With PBEsol, we obtain for ordered Hf0.25Zr1.75Si (Amm2, no. 38) an isotropic aggregate V_P of 6.172 km/s, a transverse wave speed c_T in a polycrystalline solid of 3.700 km/s and a θ_D from the mean sound velocity of 458.6 K.

Calculations on NbW2Pd3 intermetallic (P4/mmm, no. 123) with PBEsol yield a lowest Γ-point phonon frequency excluding acoustic modes (imaginary reported as negative) of 73.47 cm-1, a phonon-induced electrical resistivity parallel to the basal plane at 300 K of 14.47 uOhm cm, a phonon contribution to the c-axis resistivity at 300 K of 16.24 uOhm cm, a total EPC strength λ of 0.459 and an electron mean free path at 300 K of 7.432 nm.

Calculations on Cd2Hg2ZnS5 (cadmium mercury zinc sulfide) (Cm, no. 8) with PBEsol yield a computed minimum direct band gap of 0.423 eV.

Calculations on Hf2Ge (hafnium germanide) (I4/mcm, no. 140) with r²SCAN+SOC yield a mean atomic volume of 19 Å3/atom.